Calculated properties

PBEsol ΔSCF on r²SCAN+rVV10 geometries run on OH/H-terminated Si(100)-(2×1) (one of each per dimer, all OH on the same side of the dimer row), C atom (bonded to 3 H and Ga; one of 3 alike) of intact adsorbed GaMe3, coverage 0.85 per nm² (remark: its lab check passed, but had no case like this) finished: C 1s core ionization energy (relative to the vacuum level of the surface with no adsorbate, calibrated using one experimental peak) = 287.66 eV
PBEsol ΔSCF on r²SCAN+rVV10 geometries run on clean Ru(0001) surface, N atom (in C2H6NSi; bonded to 2 C and Si) of reacted SiH3(NMe2) (split into C2H6NSi (on Ru) and 3 × H (on Ru)), coverage 0.99 per nm² (remark: its lab check passed, but had no case like this; other products may be lower) finished: binding energy of the N 1s photoemission line (zero at the Fermi level, calibrated using one measured line) = 398.52 eV
r²SCAN+rVV10//rev-vdW-DF2 run on MoO adsorbed on Si-terminated Mo3Si(110) (remark: the same calculation in rev-vdW-DF2 missed its lab check) finished: E_form (ref. Mo(s), H2O(g), H2(g)) = 0.00 eV
B2GP-PLYP-D3(BJ)//ωB97X-D3(BJ) run on the gas-phase dissociation Fe(C4H6)(CO) → Fe(CO) + 1,3-C4H6, ligand: butadiene (remark: not checked against measurements; a ground state's spin is unsure) finished: bond dissociation energy at 0 K = 2.28 eV